Within r2SCAN+rVV10, the etch step CH3Cl(g) → CH3 (on 3 Cu) + Cl (on 3 Cu) (CH3Cl breaking its C-Cl bond) on bare Cu(111) (0.88 nm² cell) (remark: not checked against measurements) is found to have an E(TS) − E(adsorbed state) of 0.71 eV, an E$_{TS}$ − E$_{separated}$ reactants of 0.26 eV, a reverse barrier of 1.90 eV and an overall activation energy, taken as the largest climb from any state to a later one of 0.71 eV.
Within one-shot HSE06 on r2SCAN+rVV10 orbitals and geometries, a slab model of the monoclinic HfO$_{2}$ (011) surface (P21/c, free-standing, 8 cation layers) (NH$_{3}$ adsorbed on both faces, 1 per 37 Å² on each) (remark: not checked against measurements; sensitive to the arrangement of H; the k-mesh can miss a band edge) is found to have an E$_{ea}$ relative to the bulk conduction-band edge (mean of both sides) of 1.15 eV.
An O atom (bonded to 3 In and 1 Ga; to 2 In and 1 Ga without the defect; 2.93 Å from the defect) at interstitial H (charge -1; as H on metal; nearest metals In at 1.8 Å, In at 1.9 Å, Ga at 3.1 Å, Ga at 3.3 Å and In at 3.3 Å) in In-Ga-Zn oxide (amorphous, 10:1:1 metal atomic ratio) was studied in r2SCAN (remark: not checked against measurements; a learned potential made the glass; usually not the lowest form at this charge; includes a lasting rearrangement of the glass; without the cell's charged background, about 0.2 eV higher per unit of positive charge; with the core hole its sign may differ), where its initial-state chemical shift of the O 1s binding energy from its mean in the defect-free film equals -0.06 eV and its initial-state ΔBE(O 1s) vs. the same atom without the defect equals 0.36 eV.
a two-atom system of uncharged Kr and Zr in free space (zero of energy at infinitely separated atoms, lowest electronic state obtained) was studied in scalar-relativistic LDA (remark: not checked against measurements), where its energy relative to the separated atoms at R = 0.3 Å equals 9062.4 eV, its energy relative to the separated atoms at R = 0.35 Å equals 6052.9 eV, its energy relative to the separated atoms at R = 0.4 Å equals 4215.2 eV, its energy relative to the separated atoms at R = 0.45 Å equals 3069.5 eV, its energy relative to the separated atoms at R = 0.5 Å equals 2235.9 eV and its energy relative to the separated atoms at R = 0.6 Å equals 1197.9 eV.
Within r2SCAN, vacancy-mediated nickel diffusion in zirconium boride (ZrB$_{2}$) (space group No. 191) (substitutional on the Zr site, paired with V_Zr) is found to have a Bader charge of Ni in the lowest-energy configuration of 0.23 e, a magnetic moment of the nickel atom in the minimum-energy configuration of 0.0 μB, a ΔV$_{rel}$ (ground state) of -6.0 Å³ and a shortest Ni-B distance in the lowest-energy state of 2.12 Å.
Within r2SCAN+rVV10, polar orthorhombic (Pca21) HfO2 with Mg on 3.12% of the cation sites and compensating vacancies on 1.56% of the O sites ((001) film at -2% biaxial strain, one quasi-random Hf31MgO63 cell) is found to have a Mg effective coordination number of 5.7, an average bond distance of Mg to its bonded neighbors of 2.090 Å, a Hf effective coordination number of 6.7, an average bond distance of Hf to its bonded neighbors of 2.112 Å, an O effective coordination number of 3.4 and an average bond distance of O to its bonded neighbors of 2.110 Å.
Within B2GP-PLYP-D3(BJ)//ωB97X-D3(BJ), the Ir(CO)$_{2}$⁻ + CO⁺ ion-pair channel of gas-phase Ir(CO)$_{3}$ under electron impact (remark: not checked against measurements) is found to have a thermochemical onset at 0 K of 13.17 eV.
Within r2SCAN (VASP), scandium replacing indium at the intrinsic stacking fault on the (111) plane in indium(III) phosphide (InP) (space group No. 216) (in the q = 0 charge state) is found to have a Bader charge of Sc at the site nearest the fault plane of 1.7 e, a d$_{min}$(Sc–P) at the site closest to the fault plane of 2.564 Å, a distance of the Sc atom from its nominal position when occupying the site nearest the fault plane of 0.02 Å, a Q$_{Bader}$(Sc), far from the fault of 1.7 e, a smallest scandium–phosphorus separation well away from the fault of 2.561 Å and an off-center displacement of Sc far from the fault of 0.00 Å.
An O atom (in C5H10O2; bonded to C, and to Si of the surface) of reacted tBuCOOH (turned into C6H13O2 (with CH3 from the slab, on Si)) on CH$_{3}$-terminated amorphous SiO$_{2}$ (4.1 Si-CH$_{3}$ nm⁻²) (adsorbed at a surface density of 0.69 × 10¹⁴ per cm²) was studied in PBEsol ΔSCF on r2SCAN+rVV10 geometries (remark: not checked against measurements; one small patch, and a learned potential made the glass; other products may be lower), where its core-level O 1s binding-energy shift (relative to O bonded to C in gaseous tBuCOOH) equals -1.07 eV.
HN(CH$_{3}$)$_{2}$ on the γ-TiAl(110) surface terminated by Al was studied in optB88-vdW//rev-vdW-DF2 (remark: the same calculation in rev-vdW-DF2 missed its lab check on binding energies), where its ΔG$_{ads}$ (harmonic approximation, 200 °C, 10 Pa) equals 0.10 eV, its ΔG$_{ads}$ (harmonic approximation, 300 °C, 10 Pa) equals 0.35 eV and its ΔG$_{ads}$ (harmonic approximation, 400 °C, 10 Pa) equals 0.60 eV.
A Ga atom (bonded to 4 O; 3.82 Å from the defect) at interstitial H (charge +1; as a hydroxyl; nearest metals Zn at 2.5 Å, Zn at 2.5 Å, In at 2.7 Å, Ga at 3.0 Å and Ga at 3.0 Å) in non-crystalline InGaZnO$_{4}$ formed by cooling at 270 kelvin per picosecond was studied in LAK on r2SCAN geometries (remark: such values missed their lab check; a learned potential made the glass), where its ⁷¹Ga QCC (C_Q) equals 8.0 MHz.
Mg-Sn co-doped wurtzite AlN with 25% Mg and 25% Sn on the cation sites (zero external stress, random alloy modelled by one Al$_{24}$Mg$_{12}$Sn$_{12}$N$_{48}$ SQS, no domain walls) was studied in r2SCAN (remark: the same calculation in r2SCAN+rVV10 missed its lab check), where its d$_{33}$ equals 7.7 pm/V, its d$_{31}$ equals -3.2 pm/V, its d$_{15}$ equals -4.3 pm/V and its substrate-clamped piezoelectric response d33,f along c equals 5.53 pm/V.
O adlayer on the mixed Al/Sc-terminated Al$_{3}$Sc(111) surface (1.16 nm² surface supercell) was studied in r2SCAN+rVV10//rev-vdW-DF2 (remark: not checked against measurements; may be far too high, as forms that rebuild the surface were set aside), where its mean reaction energy per adsorbate for forming the adlayer from O$_{2}$(g), at 14.6 nm⁻² equals -4.99 eV.
Within r2SCAN with HSE06 band edges, iron in an interstitial position in diamond-cubic germanium (space group No. 227) (remark: an unsure finite-size correction; a lower state may be missing; such peaks were too low in GaN; this method missed its lab check on levels) is found to have an E$_{em}$ (radiative h⁺ capture, initial charge 0) of 0.34 eV.
Within PBEsol on r2SCAN+rVV10 geometries, a rutile cell of 8 TiO$_{2}$ formula units in which 1 Lu and 1 Ta occupy Ti sites (lowest-energy configuration found, relaxed to zero stress, space group Cm, parent rutile axes with a ≤ b) (remark: this method missed its lab check) is found to have an ion-clamped dielectric constant in the a direction of 6.38, a high-frequency dielectric constant along b of 6.38 and an optical dielectric constant along the c axis of 7.38.
perovskite-phase SrTiO$_{3}$ (coherently strained (001) film, biaxial ε$_{∥}$ = -3%, I4cm symmetry, referred to pseudocubic axes with b ≥ a) was studied in PBEsol (remark: not checked against measurements; omits the quantum motion that keeps real SrTiO3 non-polar), where its mean polar displacement Δ_Ti along a equals 0.000 Å, its average polar displacement of Ti along b equals 0.000 Å and its site-averaged Ti polar displacement δ$_{c}$ equals 0.146 Å.
N on O's site next to a vacancy of O in cubic Y2O3 (space group Ia-3) (in its lowest form at each charge) was studied in HSE06 (remark: not checked against measurements), where its relaxation volume ΔV$_{rel}$ of the +1 charge state, Fermi energy at the valence band edge equals 4.3 Å³, its Ω$_{rel}$ for q = +1 with E$_{F}$ at the conduction-band minimum equals 9.0 Å³, its min. slope of formation energy vs. (001) biaxial tensile strain across orientational variants of the defect, q = +1, E$_{F}$ = VBM equals -60 meV/%, its maximum dE_f/dε over defect orientations for biaxial tensile strain in the (001) plane, q = +1, E$_{F}$ at the VBM equals -6 meV/%, its rate of change of the formation energy with uniaxial-stress tensile strain along [110], q = +1, Fermi energy at the valence band edge, lowest value over orientations equals -44 meV/% and its maximum strain derivative of the defect formation energy over orientations, uniaxial tension along [110], charge state +1, Fermi level at the VBM equals 29 meV/%.
Within B2GP-PLYP-D3(BJ)//ωB97X-D3(BJ), the gas-phase dissociative electron attachment e⁻ + PtMe → Pt + CH3⁻ (remark: not checked against measurements; a ground state's spin is unsure) is found to have a thermochemical onset at 0 K of 3.03 eV.
Within ωB97M-V/SMD//B3LYP-D4 with 12 explicit outer waters, the [Ti(C$_{6}$H$_{8}$N$_{3}$O$_{2}$)(OH)$_{3}$] species in an aqueous medium (octahedral, singlet, ligand bound by 1 amine N, 1 carboxyl O and 1 ring N, protonated at ring N; ligand, in any protonation state: L-histidinate) is found to have a Σq_IAO(outer H2O) of -0.19 e.
An F atom (bonded to W) of intact adsorbed WF6 on hydroxylated alpha-phase Al$_{2}$O$_{3}$ (0001) with 15.3 × 10¹⁴ bridging OH groups per cm² (adsorbed at a surface density of 0.73 × 10¹⁴ per cm²) was studied in r2SCAN on r2SCAN+rVV10 geometries (remark: a bond of the surface opens), where its Bader charge on F in the ground state equals -0.57 e.
Within PBE0-D3(BJ)/SMD//B3LYP-D4, the aqueous cleavage of the Si-N bond of Si(NH2)3-NHSiH3 (a cluster model of silicon nitride) by water (helped by NH4⁺) (extra explicit waters: 3, etchant: 1 M, mechanism: associative) (remark: this method missed its lab check) is found to have a complexation free energy at 25 °C (reactant complex minus separated reactants) of 4.2 kJ mol⁻¹, a free energy of TS1 (Si–O formation with H transfer) relative to the isolated reactants at 25 °C of 40.5 kJ mol⁻¹, a G(first intermediate, adduct) − G(separated reactants) at 25 °C of -11.4 kJ mol⁻¹, a Gibbs free energy of the second transition state (H transfer) relative to the separated reactants at 25 °C of -5.9 kJ mol⁻¹, a Gibbs free energy change from the separated reactants to the second intermediate, an adduct, at 25 °C of -31.0 kJ mol⁻¹ and a Gibbs energy of the third reaction intermediate (adduct) minus the summed Gibbs energies of the individual reactants at 25 °C of -26.4 kJ mol⁻¹.
A Zn atom (bonded to 4 O; 2.90 Å from the defect) at an O vacancy holding one H (charge +1; as H on metal; the missing O was bonded to 4 Zn; nearest metals Zn at 1.8 Å, Zn at 1.8 Å, Zn at 2.4 Å, Zn at 2.9 Å and Zn at 3.1 Å) in amorphous In-Zn oxide (In:Zn = 1:5) was studied in r2SCAN (remark: not checked against measurements; a learned potential made the glass; without the cell's charged background, about 0.2 eV higher per unit of positive charge; with the core hole its sign may differ), where its initial-state chemical shift of the Zn 1s binding energy from its mean in the defect-free film equals -0.18 eV and its initial-state ΔBE(Zn 1s) vs. the same atom without the defect equals -0.44 eV.
an interstitial H$_{2}$ molecule in amorphous In-Ga-Zn oxide (In:Ga:Zn = 1:2:1) (averaged over sites bordering voids) was studied in r2SCAN (remark: a learned potential made the glass; not checked against measurements), where its lowest single-step barrier for H$_{2}$ → M–H + OH (q = 0) equals 0.54 eV and its minimum E$_{a}$ for one intersite jump of H$_{2}$ (q = 0) equals 0.96 eV.
Within transition-state theory on r2SCAN+rVV10, one NH3 molecule in SiN:H (amorphous, H content 20 at.%, model Si$_{44}$N$_{62}$H$_{26}$) (remark: not checked against measurements; the glass is a bond-switching model; for the intact gas, which may also react with the glass; uncertain by an order of magnitude or more; a real film may be far more permeable; in some cells a lower path may be missing) is found to have a decadic logarithm of the gas permeability coefficient in mol/(m s Pa), low-concentration limit, 200 °C, median of 5 model cells of -36.0 and a decadic logarithm of the gas permeability coefficient in mol/(m s Pa), low-concentration limit, 400 °C, median of 5 model cells of -30.2.